{"compound": "ScIn2S4", "space_group": "Imma", "method": "LDA", "remark": "doubtful: it includes the strain energy of another functional's geometry", "energy of formation [eV/atom]": -1.17}
{"compound": "LaAg2Pb2", "space_group": "I4/mmm", "method": "r2SCAN", "volume [Å³/atom]": 26.6}
{"compound": "Al4PAs3", "space_group": "Amm2, #38", "method": "r2SCAN", "bulk modulus [GPa]": 80}
{"compound": "C6H2Br2N2O", "space_group": "P2_12_12_1, #19", "system": "at 2 GPa", "method": "OFR2", "mean electron mass [m_e]": 3.57}
{"compound": "CuAlTe2", "space_group": "Pmn2_1, #31", "method": "PBEsol", "energy relative to the I-42d order [meV/atom]": 59.51}
{"compound": "LaRhPtSi2", "space_group": "P4/nmm", "method": "SevenNet-l3i5 (machine-learned potential)", "volume [Å³/atom]": 18.0}
{"compound": "WTiSi2", "space_group": "Pmn2_1, #31", "system": "-3.6% biaxial strain in the (010) plane, other dimensions held", "method": "r2SCAN", "density of states within about 0.2 eV of the Fermi level [states/eV per atom]": 0.507, "energy relative to the unstrained cell [meV/atom]": 60.33, "mean in-plane stress, positive in tension [GPa]": -19.79}
{"compound": "MnFeNi4Ga2", "space_group": "P4/mmm, #123", "method": "PBEsol", "remark": "without LO-TO splitting", "top optical phonon [cm-1]": 288}
{"compound": "C10H12N2", "space_group": "P-1, #2", "method": "optB86b-vdW", "theoretical band gap [eV]": 2.90}
{"compound": "Ag3AlF8", "space_group": "C222", "system": "+1% uniaxial strain along [100]", "method": "PBEsol", "volume [Å³/atom]": 15.5}
{"compound": "Lu4Sc2IrO12", "space_group": "P1, #1", "method": "HSE12s", "theoretical band gap [eV]": 2.29}
{"compound": "CuAsSe4", "space_group": "I-4, #82", "method": "PBEsol", "remark": "doubtful", "lattice constant c [Å]": 6.197}
{"compound": "Ni5GaP", "space_group": "P4/mmm, #123", "method": "r2SCAN", "bulk modulus [GPa]": 207}
{"compound": "MnAl6Sn2", "space_group": "P-62m, #189", "method": "r2SCAN", "transverse speed of sound in a polycrystal [km/s]": 2.625, "elastic Debye temperature [K]": 330.7}
{"compound": "Ca2TiBiO6", "space_group": "R3, #146", "method": "LDA", "theoretical band gap [eV]": 0.00}
{"compound": "CsUF6", "space_group": "R-3", "method": "revM06", "largest spin moment on one atom [μB]": 1.068}
{"compound": "CrGa2As2", "space_group": "Ibam", "system": "on the lattice of CrGa2Sb2", "method": "PBEsol", "density of states within about 0.2 eV of the Fermi level [states/eV per atom]": 0.279, "spin polarisation near the Fermi level [%]": 35.20, "largest spin moment on one atom [μB]": 2.030}
{"compound": "MgBePb4S6", "space_group": "Cm, #8", "method": "PET-MAD-S 1.6 (machine-learned potential)", "energy of formation [eV/atom]": -0.88}
{"compound": "V4ZnC2As", "space_group": "P-6m2", "system": "+1.5% uniaxial strain along [11-20]", "method": "HSE06", "density of states within about 0.2 eV of the Fermi level [states/eV per atom]": 0.367, "energy relative to the unstrained cell [meV/atom]": 2.693, "uniaxial stress, positive in tension [GPa]": 4.681}
{"compound": "Fe6Ga2N", "space_group": "Fm-3m, #225", "method": "r²SCAN+SOC", "net moment [μB/atom]": 1.65}
{"compound": "Ru4IrNiAl6", "space_group": "P4mm, #99", "method": "MS-B86bl", "remark": "doubtful: it includes the strain energy of another functional's geometry", "energy of formation [eV/atom]": -0.78}
{"compound": "VPdGa", "space_group": "P6_3/mmc, #194", "method": "PET-OMat-S (machine-learned potential)", "remark": "not the ground state; without LO-TO splitting", "top optical phonon [cm-1]": 226}
{"compound": "Ba2Cu2PAs", "space_group": "P-6m2", "method": "PBEsol", "energy of formation [eV/atom]": -0.76}
{"compound": "Na2AlH5", "space_group": "P4/mmm, #123", "system": "+2.4% biaxial strain in the (110) plane", "method": "LDA", "onset of strong absorption (10 per μm) [eV]": 4.559, "reflectance at 589 nm [%]": 10.63, "refractive index at 589 nm": 1.968, "extinction coefficient at 589 nm": 0.002, "refractive index at 193 nm": 2.243, "extinction coefficient at 193 nm": 1.767}
{"compound": "Sn3Sb4", "space_group": "P-43m, #215", "system": "at 2 GPa", "method": "PBEsol", "volume [Å³/atom]": 31.8}
{"compound": "Sn3Ge7C6", "space_group": "R3m, #160", "method": "MACE-MPA-0 (machine-learned potential)", "bulk modulus [GPa]": 93}
{"compound": "Cs2NaNF6", "space_group": "Fm-3m", "system": "at 9 GPa", "method": "r2SCAN", "remark": "doubtful", "hole mass (harmonic mean over directions) [m_e]": 6.460}
{"compound": "VOF3", "space_group": "Aem2, #39", "method": "DD-RSH-CAM", "theoretical band gap [eV]": 6.68}
{"compound": "Au4MnSe4", "space_group": "I-42m, #121", "method": "PBEsol", "transverse speed of sound in a polycrystal [km/s]": 1.146, "elastic Debye temperature [K]": 136.2}
{"compound": "Mg6TiO8", "space_group": "Fm-3m, #225", "method": "SevenNet-0 (machine-learned potential)", "lowest optical phonon at the zone centre (negative if imaginary) [cm⁻¹]": 159.2}
{"compound": "Mg2FeO4", "space_group": "Cmmm, #65", "system": "spins up-up-down", "method": "HSEsol", "net moment [μB/atom]": 0.10}
{"compound": "Y2SnC", "space_group": "P6_3/mmc, #194", "method": "PBEsol", "volume [Å³/atom]": 21.8}